{"compound": "Y4Rh7Sb6", "space_group": "Im-3m, No. 229", "method": "r²SCAN", "computed VBM–CBM gap [eV]": 0.0}
{"compound": "LaMgAu2Ga", "space_group": "I-4m2, No. 119", "method": "r²SCAN", "magnitude of e²qQ/h at the Mg site [MHz]": 4.62, "frequency of the uppermost Mg NQR line [MHz]": 1.39, "main component Vzz of the EFG tensor at Ga [×10²¹ V/m²]": -2.84, "EFG asymmetry parameter η at the Ga site": 0.00, "magnitude of e²qQ/h at the Ga site [MHz]": 11.7, "frequency of the uppermost Ga NQR line [MHz]": 5.86}
{"compound": "AgGa5Se8", "space_group": "C2", "method": "r2SCAN shifted to the HSE06 gap", "n at 589 nm along the indicatrix axis 19° from the crystallographic c axis": 2.87, "refractive index at 589 nm in a direction 19° from the a axis": 2.92, "refractive index nb at 589 nm": 2.94}
{"compound": "KInVCl6", "space_group": "P-31c, No. 163", "method": "HSE06", "largest unsigned sphere-projected magnetic moment among vanadium sites [Bohr magnetons]": 2.49}